First-principles data

Crystal & Symmetry & Functional & Mean interband ε2 from 800 to 2500 nm \\
\hline
RhHf & Immm & r2SCAN & 32 \\
Cu$_{5}$As$_{2}$ & Ibam & r2SCAN & 21 \\
TiPt2Cu & Pmmn & r2SCAN & 30 \\
RuNi$_{2}$Sc$_{4}$ & R$\bar{3}$m & r2SCAN & 35 \\
AlGa$_{3}$Sc$_{2}$ & Fmmm & r2SCAN & 27 \\
BaTiCuAs2 & I-4m2 & r2SCAN & 5.7 \\
Zr$_{3}$P$_{2}$ & Pnma & r2SCAN & 34 \\
La$_{3}$Se$_{2}$S & P$\bar{3}$m1 & r2SCAN+rVV10 & 5.6 \\
Ni$_{2}$Y$_{3}$Si$_{4}$ & C2/m & r2SCAN & 27 \\
InFe$_{2}$Hf$_{3}$ & P4/mmm & r2SCAN & 25 \\
NiYbSi$_{2}$ & Cmcm & r2SCAN & 35 \\
Pd5BiSe2 & I4/mmm & r2SCAN+rVV10 & 18 \\
AlZn$_{2}$Nb$_{2}$ & Cmmm & r2SCAN & 33 \\
Ni$_{3}$Lu$_{2}$Si$_{5}$ & Ibam & r2SCAN & 36 \\
Ga$_{2}$Ni$_{3}$S$_{2}$ & R$\bar{3}$m & r2SCAN & 24 \\
Fe$_{6}$HfGe$_{6}$ & P6/mmm & r2SCAN & 43 \\